Within r²SCAN+D3(BJ), Sb2S2Te (I41md) is found to have a lattice parameter along the a axis of 6.752 Å, a unit cell dimension c of 14.06 Å, a ρ_calc of 4.509 g/cc and a nearest-neighbor distance averaged over all atoms of 2.558 Å. orthorhombic WMn (Cmmm) was studied in PBEsol, where its lattice parameter along the a axis equals 3.099 Å, its cell length b equals 4.281 Å, its unit cell dimension c equals 4.053 Å, its ρ_calc equals 14.75 g/cc, its nearest-neighbor distance averaged over all atoms equals 2.551 Å and its min. NN distance for W equals 2.551 Å. monoclinic KNaTiO3 (C2/c) (-3% strain applied along the [010] axis) was studied in PBEsol, where its lattice parameter along the a axis equals 5.809 Å, its cell length b equals 10.66 Å, its unit cell dimension c equals 5.471 Å, its ρ_calc equals 3.121 g/cc, its nearest-neighbor distance averaged over all atoms equals 2.053 Å and its distance from sodium to the closest atom in its first coordination shell equals 2.220 Å. Within r²SCAN+D3(BJ), HfZr2S3Se3 (P3m1) (-4.5% uniaxial strain along [11-20]) is found to have a lattice parameter along the a axis of 3.695 Å, a unit cell dimension c of 18.18 Å, a ρ_calc of 5.516 g/cc, a nearest-neighbor distance averaged over all atoms of 2.570 Å, a distance from zirconium to the closest atom in its first coordination shell of 2.535 Å and a distance from Zr to its farthest first-shell neighbor of 2.706 Å. Within PBEsol, tetragonal MnFe (P4/nmm) (ε_biax = -1.5% in the (001) plane) is found to have a lattice parameter along the a axis of 2.724 Å, a unit cell dimension c of 5.787 Å, a ρ_calc of 8.566 g/cc, a nearest-neighbor distance averaged over all atoms of 2.387 Å, a distance from iron to the closest atom in its first coordination shell of 2.402 Å and a distance from Fe to its farthest first-shell neighbor of 2.432 Å. orthorhombic CrAl2B2 (Imm2) was studied in PBEsol, where its lattice parameter along the a axis equals 3.053 Å, its cell length b equals 7.290 Å, its unit cell dimension c equals 5.132 Å, its ρ_calc equals 3.709 g/cc and its nearest-neighbor distance averaged over all atoms equals 1.963 Å. trigonal ordered Mg0.5Cd0.25Zn0.25O (P3m1) was studied in PBEsol, where its lattice parameter along the a axis equals 3.323 Å, its unit cell dimension c equals 10.75 Å, its ρ_calc equals 4.690 g/cc, its nearest-neighbor distance averaged over all atoms equals 1.992 Å, its distance from oxygen to the closest atom in its first coordination shell equals 1.956 Å and its distance from O to its farthest first-shell neighbor equals 2.204 Å. Within PBEsol, rhombohedral bismuth nickel oxide (R3c) (ε_biax = -1% in the (0001) plane) is found to have a lattice parameter along the a axis of 5.371 Å, a unit cell dimension c of 13.21 Å, a ρ_calc of 9.529 g/cc, a nearest-neighbor distance averaged over all atoms of 2.011 Å, a distance from bismuth to the closest atom in its first coordination shell of 2.365 Å and a distance from Bi to its farthest first-shell neighbor of 2.384 Å. trigonal Ru3Ir (P-3m1) was studied in r2SCAN, where its lattice parameter along the a axis equals 2.715 Å, its unit cell dimension c equals 17.22 Å, its ρ_calc equals 14.97 g/cc, its nearest-neighbor distance averaged over all atoms equals 2.642 Å, its distance from iridium to the closest atom in its first coordination shell equals 2.675 Å and its distance from Ir to its farthest first-shell neighbor equals 2.756 Å. rock-salt zirconium mononitride (Fm-3m) was studied in PBEsol, where its lattice parameter along the a axis equals 4.554 Å, its ρ_calc equals 7.399 g/cc, its nearest-neighbor distance averaged over all atoms equals 2.277 Å, its distance from zirconium to the closest atom in its first coordination shell equals 2.277 Å and its distance from Zr to its farthest first-shell neighbor equals 2.277 Å. When it is measured, a = 4.56 Å (NaCl type) and the density is 7.09 g/cm³ (fcc). Within PBE, hexagonal Ca3Co13B2 (P6/mmm) is found to have a lattice parameter along the a axis of 5.069 Å and a unit cell dimension c of 10.55 Å. Within PBEsol, orthorhombic CoCuGaSb (Pmc2_1) is found to have a lattice parameter along the a axis of 3.637 Å, a cell length b of 5.864 Å, a unit cell dimension c of 5.680 Å, a ρ_calc of 8.607 g/cc, a nearest-neighbor distance averaged over all atoms of 2.436 Å and a distance from gallium to the closest atom in its first coordination shell of 2.358 Å.